Simulation summary

When intermetallic ScPt2Zn (space group Fm-3m) (without spin polarization) is calculated with GGA-PBE, the density is 12.79 g cm⁻³, the cohesive energy per atom is 4.99 eV atom⁻¹ and the DOS at the Fermi level is 0.50 per eV per atom.

When As2La4NiSb2 (space group P6_3/mmc) is calculated with r²SCAN, the density is 6.43 g cm⁻³, the signed distance to the hull of all other phases (positive above) is 32 meV atom⁻¹, the cohesive energy per atom is 4.93 eV atom⁻¹ and the DOS at the Fermi level is 0.20 per eV per atom.

We ran GGA-PBE on BO4Ti2 (space group Fd-3m) and found that its density is 4.62 g cm⁻³, its signed distance to the hull of all other phases (positive above) is 180 meV atom⁻¹, its cohesive energy per atom is 6.71 eV atom⁻¹ and its DOS at the Fermi level is 0.55 per eV per atom.

We ran GGA-PBE on O3SeSr (space group Pnma) and found that its density is 4.12 g cm⁻³ and its cohesive energy per atom is 4.59 eV atom⁻¹.

Experimentally, LiReO4 (P-1) has a density of 4.81 g/cm³. When LiReO4 (space group P6422) is calculated with GGA-PBE, the density is 3.37 g cm⁻³, the signed distance to the hull of all other phases (positive above) is -187 meV atom⁻¹ and the cohesive energy per atom is 5.59 eV atom⁻¹.

Measurements on AlHO2 (Pnma) find a density of 3.44 g/cm³ (diaspore, 298 K). When diaspore (AlHO2) is calculated with GGA-PBE, the density is 3.28 g cm⁻³, the signed distance to the hull of all other phases (positive above) is 7 meV atom⁻¹ and the cohesive energy per atom is 5.26 eV atom⁻¹.

When NiPtSi2S2 (space group P21) is calculated with r²SCAN, the density is 6.80 g cm⁻³, the signed distance to the hull of all other phases (positive above) is 112 meV atom⁻¹ and the cohesive energy per atom is 4.89 eV atom⁻¹.

We ran r²SCAN on TaPt2 (space group Cmcm) and found that its density is 19.62 g cm⁻³, its cohesive energy per atom is 7.26 eV atom⁻¹ and its DOS at the Fermi level is 0.351 per eV per atom.

When vanadium sulfide (V5S4) (space group I4/m) is calculated with r²SCAN, the density is 5.04 g cm⁻³.

Experiment gives NiP2 (Pa-3) a density of 4.86 g/cm³ (pyrite, 298 K). We ran GGA-PBE on cubic NiP2 (space group Pa-3) and found that its density is 4.91 g cm⁻³, its signed distance to the hull of all other phases (positive above) is -31 meV atom⁻¹, its cohesive energy per atom is 4.31 eV atom⁻¹ and its DOS at the Fermi level is 0.11 per eV per atom.

When hafnium manganese iridium hydride (Hf2MnIrH2) (space group P2_1/m) (without spin polarization) is calculated with r²SCAN, the density is 13.77 g cm⁻³, the cohesive energy per atom is 5.05 eV atom⁻¹ and the DOS at the Fermi level is 0.471 per eV per atom.

Experiment gives C2CdN2 (Pn-3m) a density of 2.23 g/cm³. We ran r²SCAN on C2CdN2 (space group P-3m1) and found that its density is 3.04 g cm⁻³, its signed distance to the hull of all other phases (positive above) is 689 meV atom⁻¹ and its cohesive energy per atom is 4.50 eV atom⁻¹.

When thorium niobium nitride (ThNbN3) (space group Pnma) is calculated with GGA-PBE, the density is 9.21 g cm⁻³, the signed distance to the hull of all other phases (positive above) is -110 meV atom⁻¹ and the cohesive energy per atom is 7.16 eV atom⁻¹.

We ran r2SCAN+U on manganese thorium niobium oxide (MnThNb2O8) (space group C2) and found that its density is 6.63 g cm⁻³ and its signed distance to the hull of all other phases (positive above) is 45 meV atom⁻¹.

When potassium sodium gold arsenide (KNa2Au3As2) (space group R-3m) is calculated with r²SCAN, the density is 7.14 g cm⁻³, the signed distance to the hull of all other phases (positive above) is -10 meV atom⁻¹ and the cohesive energy per atom is 2.90 eV atom⁻¹.

When barium indium telluride (BaIn2Te4) (space group P4/nbm) is calculated with r²SCAN, the density is 5.37 g cm⁻³, the signed distance to the hull of all other phases (positive above) is -53 meV atom⁻¹ and the cohesive energy per atom is 3.26 eV atom⁻¹.

We ran r²SCAN on ordered Zr0.2Ti0.8Be (space group P4/mmm) and found that its density is 4.13 g cm⁻³, its signed distance to the hull of all other phases (positive above) is 44 meV atom⁻¹, its cohesive energy per atom is 4.49 eV atom⁻¹ and its DOS at the Fermi level is 0.21 per eV per atom.

When CsZrVF7 (space group Cmcm) is calculated with r²SCAN, the density is 4.33 g cm⁻³ and the cohesive energy per atom is 5.30 eV atom⁻¹.

We ran r²SCAN on hafnium molybdenum antimonide (HfMoSb4) (space group Cm) and found that its density is 9.12 g cm⁻³, its signed distance to the hull of all other phases (positive above) is -5 meV atom⁻¹, its cohesive energy per atom is 3.93 eV atom⁻¹ and its DOS at the Fermi level is 0.07 per eV per atom.

We ran r²SCAN on CsRbTe (space group F-43m) and found that its density is 3.40 g cm⁻³, its signed distance to the hull of all other phases (positive above) is 28 meV atom⁻¹ and its cohesive energy per atom is 2.45 eV atom⁻¹.

When PdBe5 (phase not stated) is measured, the density is 4.67 g/cm³ (X-ray density). We ran r²SCAN on intermetallic PdBe5 (space group F-43m) and found that its density is 4.72 g cm⁻³, its signed distance to the hull of all other phases (positive above) is -54 meV atom⁻¹, its cohesive energy per atom is 4.17 eV atom⁻¹ and its DOS at the Fermi level is 0.15 per eV per atom.

When lithium palladium cadmium germanide (Li4PdCdGe2) (space group R3m) is calculated with r²SCAN, the density is 5.41 g cm⁻³, the signed distance to the hull of all other phases (positive above) is 8 meV atom⁻¹, the cohesive energy per atom is 2.84 eV atom⁻¹ and the DOS at the Fermi level is 0.27 per eV per atom.

When IMnSe (space group Pmmn) is calculated with r²SCAN, the density is 4.84 g cm⁻³, the signed distance to the hull of all other phases (positive above) is 65 meV atom⁻¹, the cohesive energy per atom is 3.02 eV atom⁻¹ and the DOS at the Fermi level is 0.68 per eV per atom.

Measurements on AlLiO6Si2 (α-spodumene, C2/c) find a density of 3.2 g/cm³. When AlLiO6Si2 (space group C222) is calculated with r2SCAN+D4, the density is 2.36 g cm⁻³.